Calculated properties

With DFT (r2SCAN), we obtain for orthorhombic Li$_{2}$Co$_{2}$Ge$_{2}$O$_{7}$ (space group #40) a net magnetic moment μ of 0.0 Bohr magnetons per atom.

Calculations on TiOHCl (space group Pmm2) with MS2 yield a net magnetic moment μ of 0.1 Bohr magnetons per atom.

Calculations on rhombohedral strontium manganese oxide (SrMn$_{4}$O$_{8}$) (space group #166) with DFT (r2SCAN) yield a net magnetic moment μ of 1.1 Bohr magnetons per atom.

With DFT-LDA, we obtain for rhombohedral vanadium bismuth aluminum oxide (VBiAl$_{2}$O$_{6}$) (space group #146) a net magnetic moment μ of 0.2 Bohr magnetons per atom.

With RPBE, we obtain for cubic manganese monotelluride (MnTe) (space group #225) ((111) in-plane biaxial strain of +1.5%) (remark: not the ground state) a net magnetic moment μ of 2.4 Bohr magnetons per atom.

With SCAN, we obtain for hexagonal PdNi intermetallic (space group #187) ((10$\bar{1}$0) in-plane biaxial strain of +2.25%) (remark: doubtful: the cells may be in different spin or electronic states, so their differences needn't come from the stated change) a net magnetic moment μ of 0.6 Bohr magnetons per atom.

With DFT (r2SCAN), we obtain for monoclinic lithium nickel iron oxide (Li$_{5}$Ni$_{2}$Fe$_{5}$O$_{12}$) (space group #5) a net magnetic moment μ of 0.4 Bohr magnetons per atom.

With DFT (PBE), we obtain for CoCu2Al2 (space group R3m) (+2% biaxial strain in the (0001) plane, other dimensions held) a net magnetic moment μ of 0.2 Bohr magnetons per atom.

Calculations on monoclinic AgCrAs$_{2}$O$_{7}$ (space group #5) with PBE+U yield a net magnetic moment μ of 0.3 Bohr magnetons per atom.

With SCAN, we obtain for a 2D form of ordered CrICl$_{0.5}$Br$_{1.5}$ a net magnetic moment μ of 0.8 Bohr magnetons per atom.

With DFT (r2SCAN), we obtain for MoCoSi (space group F-43m) a net magnetic moment μ of 0.3 Bohr magnetons per atom.

With DFT (r2SCAN), we obtain for GdLaPd4 (space group F-43m) a net magnetic moment μ of 1.2 Bohr magnetons per atom.

With TPSS, we obtain for orthorhombic Fe$_{5}$Pt$_{2}$Ni$_{4}$Ag intermetallic (space group #25) (under +1.5% shear between [010] and [001]) a net magnetic moment μ of 1.4 Bohr magnetons per atom.

With DFT (PBE), we obtain for tetragonal Fe$_{2}$RhCo intermetallic (space group #123) (under +2.25% shear between [100] and [001]) a net magnetic moment μ of 2.1 Bohr magnetons per atom.

With optB86b-vdW, we obtain for a 2D form of chromium(III) oxide chloride (CrOCl) a net magnetic moment μ of 1.0 Bohr magnetons per atom.

With DFT (PBEsol), we obtain for cubic WMn intermetallic (space group #221) (remark: not the ground state; doubtful) a net magnetic moment μ of 0.3 Bohr magnetons per atom.